First-principles data

We ran r²SCAN+rVV10 with HSE06 band edges on BaBiO₃(010) covered by Cr₂AlC(10-10) (remark: this method failed a lab check: a barrier's change between two metals on one substrate) and found that its electron barrier is -0.110 eV and its hole barrier is 0.698 eV.
When Ba₂NF(10-14) covered by V₈N(100) is calculated with r²SCAN+rVV10 with HSE06 band edges (remark: this method failed a lab check: a barrier's change between two metals on one substrate), the electron barrier is 0.173 eV and the hole barrier is 1.67 eV.
We ran r²SCAN+rVV10 with HSE06 band edges on GaPO₄(0001) covered by Pt(111) (remark: this method failed a lab check: a barrier's change between two metals on one substrate) and found that its electron barrier is 2.90 eV and its hole barrier is 3.82 eV.
We ran r²SCAN+rVV10 with HSE06 band edges on HfGeO₄(001) covered by Nb(100) (remark: this method failed a lab check: a barrier's change between two metals on one substrate) and found that its electron barrier is 1.31 eV and its hole barrier is 4.93 eV.
When Im-3m Na(110) on Fd-3m Mg2GeO4(110) is calculated with r²SCAN+rVV10 with HSE06 band edges (remark: this method failed a lab check: a barrier's change between two metals on one substrate), the electron barrier is 1.44 eV and the hole barrier is 3.80 eV.
We ran r²SCAN+rVV10 with HSE06 band edges on Bi₂O₂S(110) covered by hexagonal La(0001) (remark: this method failed a lab check: a barrier's change between two metals on one substrate) and found that its electron barrier is -0.920 eV and its hole barrier is 2.26 eV.
When Rh(111) deposited on ThO₂(110) (fluorite structure) is calculated with r²SCAN+rVV10 with HSE06 band edges, the electron barrier is 3.57 eV.
When Cmcm ScGe(111) on Cmce Bi2TeO6(010) is calculated with r²SCAN+rVV10 with HSE06 band edges (remark: this method failed a lab check: a barrier's change between two metals on one substrate), the electron barrier is 0.822 eV and the hole barrier is 2.14 eV.
When SrTa₂O₆(001) covered by Cu(110) is calculated with r²SCAN+rVV10 with HSE06 band edges (remark: this method failed a lab check: a barrier's change between two metals on one substrate), the electron barrier is 0.471 eV and the hole barrier is 4.33 eV.
When Pd(111) deposited on Sc₂O₃(110) (bixbyite structure) is calculated with r²SCAN+rVV10 with HSE06 band edges, the electron barrier is 2.95 eV.
When PtO₂(110) covered by CoSn₂(101) is calculated with r²SCAN+rVV10 with HSE06 band edges (remark: this method failed a lab check: a barrier's change between two metals on one substrate), the electron barrier is 1.02 eV and the hole barrier is 1.10 eV.
We ran r²SCAN with HSE06 band edges on PtGa₂ in contact with InP(110) (remark: this method failed a lab check: a barrier's change between two contacts on one III–V crystal; this method failed a lab check: a barrier's change between two nitrides or other such compounds on Si or Ge) and found that its electron barrier is 0.336 eV and its hole barrier is 1.00 eV.
When HfSe₃(101) covered by CuAl₂(101) is calculated with r²SCAN+rVV10 with HSE06 band edges (remark: this method failed a lab check: a barrier's change between two metals on one substrate), the electron barrier is 0.851 eV and the hole barrier is -0.0245 eV.
When RbCl(100) covered by Ir(111) is calculated with r²SCAN+rVV10 with HSE06 band edges (remark: this method failed a lab check: a barrier's change between two metals on one substrate), the electron barrier is 2.94 eV and the hole barrier is 3.36 eV.
We ran r²SCAN+rVV10 with HSE06 band edges on As₂SO₆(001) covered by α-W(110), lattice match 2 (remark: this method failed a lab check: a barrier's change between two metals on one substrate) and found that its electron barrier is 2.88 eV and its hole barrier is 2.84 eV.
When hexagonal CuAlO₂(10-10) covered by Pt(100) is calculated with r²SCAN+rVV10 with HSE06 band edges (remark: this method failed a lab check: a barrier's change between two metals on one substrate), the electron barrier is 1.92 eV and the hole barrier is 1.58 eV.